monoclinic Ta3Ge2Si4 (C2)
functional: MACE-MPA-0 (machine-learned potential)
lowest optical phonon at the zone centre (negative if imaginary): 112.4 cm⁻¹

monoclinic In3GaN3As (Cm)
functional: GFN1-xTB (tight binding)
shear modulus (Hill average): 14.36 GPa
Young's modulus (Hill average): 40.15 GPa
highest zone-centre vibration of the computed cell: 429.7 cm⁻¹
energy of mixing from In4N3As and Ga4N3As in the Cm structure: -62.99 meV/atom
Poisson's ratio (Hill average): 0.398
Vickers hardness (empirical estimate): 2.169 GPa

ferrite (iron), (001) facet, 4.3 Å thick film
functional: PET-OMat-S (machine-learned potential)
surface energy: 2.62 J/m2
experimental value: Fe (Im-3m): mean surface energy = 2.1 J/m² (generally measured just below the melting point)

trigonal CdGeI6 (P312), 2D form, 2L
functional: PBE+D3
ionization potential: 6.00 eV

monoclinic ordered Mg0.25Zn0.75O (Pm)
functional: GGA-PBEsol
lattice constant a: 5.186 Å
lattice constant b: 3.251 Å
lattice constant c: 5.601 Å
density: 5.002 g/cm³
mean distance to the nearest neighbour: 1.968 Å
mean distance from Mg to its 4 nearest neighbours: 1.968 Å

rhombohedral TiRuO3 (R3c)
functional: GGA-PBE
volume: 10.4 Å³/atom

orthorhombic WGeSi(110) (Cmcm), 12.1 Å thick film
functional: GGA-PBEsol
density of states within about 0.2 eV of the Fermi level: 0.410 states/eV per atom

AuGa, film with its surfaces parallel to the (001) planes, ca. 13 Å thick, outermost gallium exchanged for tin
functional: revPBE
density of states within about 0.2 eV of the Fermi level: 0.431 states/eV per atom

NiAgAl2 (R3m)
functional: GGA-PBE
formation energy: -0.08 eV/atom

tetragonal SrRu2As2(100) (I4/mmm), 8.3 Å thick film
functional: r²SCAN
density of states within about 0.2 eV of the Fermi level: 0.747 states/eV per atom

monoclinic AlInGa2SbAs3 (Pm)
functional: GGA-PBEsol
density: 5.116 g/cm³
mean distance to the nearest neighbour: 2.493 Å
lattice constant a: 6.852 Å
lattice constant b: 4.149 Å
lattice constant c: 7.168 Å
β of the conventional cell: 90.01 °

tetragonal CoAl3(110) (P4/mmm), 5.8 Å thick film
functional: CHGNet 0.3.0 (machine-learned potential)
surface energy: 0.96 J/m2